Simulation summary

r2SCAN+rVV10 predicts that KNdCl4 (I41/amd) has a calculated density of 3.27 g cm⁻³.
r2SCAN meta-GGA predicts that cubic perovskite AgNiF3 (Pm-3m) has a calculated density of 6.07 g cm⁻³, an energy above the lowest-energy combination of other phases of 25 meV per atom and a cohesive energy E_c of 3.82 eV/atom.
r2SCAN+rVV10 gives ordered K0.5Na0.5AlSiTeSe3 (P1) a calculated density of 3.67 g cm⁻³, an energy above the lowest-energy combination of other phases of 12 meV per atom and a cohesive energy E_c of 3.74 eV/atom.
r2SCAN+rVV10 predicts that the (111) facet of La3NTe3 (C2/m) has a surface energy γ of 0.65 J/m^2.
r2SCAN+U+rVV10 predicts that the (001) facet of GaV3O8 (Cm) has a surface energy γ of 0.67 J/m^2.
r2SCAN meta-GGA gives LaRu2Si2 (I4/mmm) a calculated density of 7.38 g cm⁻³, an energy above the lowest-energy combination of other phases of -106 meV per atom, a cohesive energy E_c of 6.12 eV/atom and an electronic density of states at the Fermi level N(E_F) of 0.37 per eV per atom.
r2SCAN meta-GGA gives the (20-21) surface of BaPd5 (P6/mmm) a surface energy γ of 1.25 J/m^2.
derived from HSE06, and from the study of self-trapping (r2SCAN+rVV10, with the carrier's self-interaction removed), with any spin-orbit correction predicts that NaSi19C18H15 (P1) has a calculated E_g (incl. any SOC shift) − STH level depth of 1.27 eV.
r2SCAN meta-GGA predicts that FrPaS3 (Pm-3m) has a r2SCAN electronic dielectric constant of 7.50.
r2SCAN meta-GGA predicts that Li2UW2O10 (P-1) has a ΔE_f of -2.61 eV/atom.
r2SCAN meta-GGA predicts that CeTe3O8 (Ia-3) has a V/N of 16.9 A^3/atom.
r2SCAN meta-GGA gives Bi2In13Se21 (R-3) a calculated density of 5.46 g cm⁻³, an energy above the lowest-energy combination of other phases of 49 meV per atom, a cohesive energy E_c of 3.08 eV/atom and an electronic density of states at the Fermi level N(E_F) of 0.17 per eV per atom.
r2SCAN, against HSE06's band edges gives H(i) in Li2Ca2MgSn2Te6 (R3m) a donor ionisation energy (E_C − E_D) of 0.86 eV, a deepest defect level measured from the nearest band edge of 0.29 eV, an E_A − E_V of 0.29 eV and a formation energy of H_i⁺ at the VBM of 1.53 eV.
r2SCAN+rVV10 predicts that the (001) facet of Y6C5 (C2/m) has a surface energy γ of 0.75 J/m^2.
r2SCAN+rVV10 predicts that the (0001) surface of K3H(CO3) (R-3c) has a surface energy γ of 0.37 J/m^2.
r2SCAN+rVV10 gives NaPtGa2 (R-3m) a total magnetic moment per atom of 0.00 μB/atom.